Q: What does rev-vdW-DF2 give for Rb6PdGe2S8 (C2/m)?
A: The total magnetic moment per atom is 0.00 μ_B/atom.